| Formula | Symmetry | System | experimental value | Theory | Remark | Result |
|---|---|---|---|---|---|---|
| Ge3Si2C3 | Pm | - | - | PBEsol | - | density of states within about 0.2 eV of the Fermi level 0.073 states/eV per atom |
| rhombohedral InSbTe3 | #160 | - | - | r²SCAN+rVV10 | doubtful | density of states within about 0.2 eV of the Fermi level 0.115 states/eV per atom |
| orthorhombic TiVO4 | #65 | uniaxially strained by +1% along [001] | - | PBEsol | - | density of states within about 0.2 eV of the Fermi level 0.498 states/eV per atom; spin polarisation near the Fermi level 98.72 %; largest spin moment on one atom 0.740 μB; energy relative to the unstrained cell 1.233 meV/atom; uniaxial stress, positive in tension 3.783 GPa |
| RhO2 | Fm-3m | - | - | PBEsol | - | density of states within about 0.2 eV of the Fermi level 0.463 states/eV per atom; mean Fermi velocity 4.607 10⁵ m/s; energy relative to the rutile structure 291.9 meV/atom |
| Li4NbO4 | I4/m | +1% biaxial strain in the (001) plane | - | PBEsol | doubtful: the k-mesh, or the interpolation on it, may be too coarse | density of states within about 0.2 eV of the Fermi level 0.030 states/eV per atom |
| FeNi3 | Pm-3m | on the lattice of FePd3 | unstrained FeNi3 (phase not stated): ordered moment = 2.97 μB (for Fe, ordered alloy, order about 0.9 assumed, neutron diffraction) | PBEsol | - | density of states within about 0.2 eV of the Fermi level 0.938 states/eV per atom; mean Fermi velocity 2.646 10⁵ m/s; spin polarisation near the Fermi level -61.77 %; largest spin moment on one atom 3.205 μB |
| TaGe2 | P6222 | +1.5% biaxial strain in the (0001) plane | - | PBE | - | density of states within about 0.2 eV of the Fermi level 0.365 states/eV per atom |
| rhombohedral HfZrN2 | #166 | - | - | PBEsol | - | density of states within about 0.2 eV of the Fermi level 0.309 states/eV per atom; mean Fermi velocity 8.683 10⁵ m/s |
| CaCu5-type LaNi5 | #191 | - | - | PBE | - | density of states within about 0.2 eV of the Fermi level 0.959 states/eV per atom; spin polarisation near the Fermi level -28.18 %; largest spin moment on one atom 0.343 μB |
| trigonal Ge2SbGaTe5 | #156 | under biaxial strain of -0.8% in the (0001) plane | - | PBE | - | density of states within about 0.2 eV of the Fermi level 0.303 states/eV per atom |
| tetragonal NbTaGe2 | #123 | - | - | SCAN | - | density of states within about 0.2 eV of the Fermi level 0.666 states/eV per atom; mean Fermi velocity 5.364 10⁵ m/s |
| rhombohedral CoPd | #166 | under biaxial strain of +0.75% in the (10-10) plane | unstrained CoPd (phase not stated): ordered moment = 1.97 μB (for Co, neutron diffraction) | PBEsol | - | density of states within about 0.2 eV of the Fermi level 1.109 states/eV per atom; mean Fermi velocity 3.541 10⁵ m/s; spin polarisation near the Fermi level -73.93 %; largest spin moment on one atom 1.990 μB; energy relative to the unstrained cell 1.637 meV/atom; mean in-plane stress, positive in tension 2.694 GPa |
| tetragonal Mn6NaZnN2 | #123 | - | - | PBEsol | - | density of states within about 0.2 eV of the Fermi level 0.823 states/eV per atom; spin polarisation near the Fermi level -25.25 %; largest spin moment on one atom 2.544 μB |
| tetragonal Al2AsN | #123 | uniaxially strained by -1.5% along [100] | - | PBE+D3(BJ) | - | density of states within about 0.2 eV of the Fermi level 0.167 states/eV per atom; mean Fermi velocity 3.984 10⁵ m/s; energy relative to the unstrained cell 1.666 meV/atom; uniaxial stress, positive in tension -2.706 GPa |
| hexagonal B2NAs | #187 | using the B2NP cell parameters | - | MS2 | - | density of states within about 0.2 eV of the Fermi level 0.002 states/eV per atom |
| cubic Cu2AuIn | #216 | at 4 GPa | - | PBEsol+D3(BJ) | - | density of states within about 0.2 eV of the Fermi level 0.252 states/eV per atom; mean Fermi velocity 13.12 10⁵ m/s |